Computed values

At the RPBE-D3(0) on r2SCAN+rVV10 geometries level, one argon atom on suspended graphene containing a single carbon vacancy (remark: r2SCAN+rVV10 missed its lab check on the few such cases measured; partly strain, at r2SCAN+rVV10's lattice constant) shows a relative energy of the membrane-crossing TS (free gas + sheet = 0) of 9.16 eV and a permeation barrier from the physisorbed state of 9.24 eV.
According to r2SCAN+rVV10, the etch step *AlF + *NH + HF(g) → *AlF-F + *NH-H (HF splitting its H-F bond over AlF and NH) on AlN(101̄0) with each surface Al terminated by one F and each surface N by one H (A_cell = 0.93 nm²) has a product Al-F bond length (new bond) of 1.72 Å and a product N-H bond length (new bond) of 1.04 Å.
At the DFT (r2SCAN) level, an H that isn't a hydroxyl's at an O vacancy holding one H (charge 0; with one electron trapped on metals) in amorphous 1:1:4 indium-gallium-zinc oxide (remark: not checked against measurements; a learned potential made the glass; such forms are almost never the stable ones; some sites may ionize in a larger cell) shows a mean value of the isotropic ¹H hyperfine parameter over 4 sites of 58 MHz, a minimum isotropic ¹H hyperfine coupling constant over 4 sites of 6 MHz, a max. a_iso(¹H) over 4 sites of 124 MHz and a 1σ width of the distribution of ¹H isotropic hyperfine couplings over 4 sites of 54 MHz.
At the r2SCAN with half a core hole level, an O atom (neighbours In at 2.05 Å (which has 5 O), In at 2.08 Å (5 O), In at 2.15 Å (6 O)) in amorphous In-Ga-Zn oxide (In:Ga:Zn = 2:1:2) (defect-free, quenched sample 3, 1 eV broadening, energy scale calibrated to ZnO's measured peak) (remark: not checked against measurements; a learned potential made the glass) shows an O K-edge σ_abs at peak 1 of 3 of 0.88 Mb, a cross section at the 2nd of 3 maxima in the O K-edge NEXAFS of 0.96 Mb and a maximum cross-section of the 3rd of 3 peaks in the O K-edge absorption spectrum of 0.65 Mb.
At the hybrid DFT (HSE06) level, La₂Ru₃Ge₅ (lanthanum ruthenium germanide) [No. 72] (r²SCAN meta-GGA geometry, axes labelled b, a, c from longest to shortest) shows a ballistic conductance per unit area across the (001) plane of 0.112 ×10¹⁵ S/m², a ballistic conductance per unit area across the (100) plane of 0.0747 ×10¹⁵ S/m², a ballistic conductance per unit area across the (010) plane of 0.0471 ×10¹⁵ S/m², a ballistic conductance per unit area across the (110) plane of 0.0678 ×10¹⁵ S/m², a ballistic conductance per unit area across the (101) plane of 0.108 ×10¹⁵ S/m² and a ballistic conductance per unit area across the (011) plane of 0.103 ×10¹⁵ S/m².
According to rev-vdW-DF2, the elementary step HfI₂* + H* → HfI* + HI* on HfSi(210) with Si termination (b < c < a setting) (remark: the saddle is only one stage's, and another may be higher; DFT didn't follow the whole path) has a length of the breaking Hf-I bond in the transition state of 3.51 Å, an I-H bond length in the transition state (forming bond) of 1.71 Å, a magnitude of the imaginary frequency at the transition state in the rigid-slab approximation of 28 cm^-1, a net Bader charge of the adsorbate at the transition state of 0.17 e and a zero-point vibrational energy correction to the forward reaction barrier of -0.04 eV.
At the r2SCAN+rVV10 level, an unsupported 6-cation-layer ZrO₂ (100) slab cleaved from the monoclinic P21/c phase (O adatoms bound as peroxide, 2 per 28 Å² on each surface) (remark: the same calculation in HSE06 missed its lab check; the k-mesh can miss a band edge) shows an ionization energy from the bulk VBM averaged over both surfaces of 9.12 eV.
According to rev-vdW-DF2, the surface step CH₃CO(ads) → CH₃C(ads) + O(ads) on CsCl-structured RuSi(110) with mixed Ru/Si termination has a length of the breaking C-O bond in the transition state of 1.81 Å, a magnitude of the imaginary frequency at the transition state in the rigid-slab approximation of 491 cm^-1, a net Bader charge of the adsorbate at the transition state of -1.77 e and a zero-point vibrational energy correction to the forward reaction barrier of -0.06 eV.
At the DFT (r2SCAN) level, a native hafnium interstitial in monoclinic HfO₂ (overall spin moment 0 μB when the defect charge is 0, 1 μB when it is -1) (remark: such energies were too low in their lab check) shows a vertical photoionization energy for electron emission from charge state -1 of 0.83 eV.
According to transition-state theory on optB88-vdW//r2SCAN+rVV10, the reaction [C4H12NSi]* + Mo(C6H6)2 → [C4H12NSi]Mo(C6H6)* + C6H6 at a full inhibitor layer of bis(dimethylamino)dimethylsilane (bound by SiMe2(NMe2)2 + H* → SiC4H12N* + C2H7N; 1.8 per nm²) on amorphous Al₂O₃ surface with an OH density of 7.2 nm⁻² (1.11 nm² periodic slab, gas held at 10 Pa) (remark: not checked against measurements; a structure isn't fully relaxed; from a constrained structure, not a true saddle; one patch of a glass that a learned potential made; the slab has a lower form; the true top may be higher; with estimated vibrations) has a log10(r_net / s⁻¹) per site at 150 °C, competing reactions neglected of -17.3, a log10(r_net / s⁻¹) per site at 250 °C, competing reactions neglected of -13.8 and a log10(r_net / s⁻¹) per site at 350 °C, competing reactions neglected of -11.4.
At the hybrid DFT (HSE06) level, strontium replacing silicon in alpha-Si₃N₄ (6c site, 4-fold coordinated by nitrogen, average site–N distance 1.74 Å) (remark: a charge may not be stable) shows a FWHM at room temperature of the luminescence from electron capture by a centre of charge -1 of 0.71 eV.
According to r2SCAN with semicore states, a Zn atom (bonded to 5 O at 1.95 to 2.37 Å) in amorphous InGaZnO4 (defect-free, quenched sample 7) (remark: such values missed their lab check; a learned potential made the glass; the sign means little, as η is near 1) has an electric quadrupole interaction constant C_Q(⁶⁷Zn) of 14.1 MHz.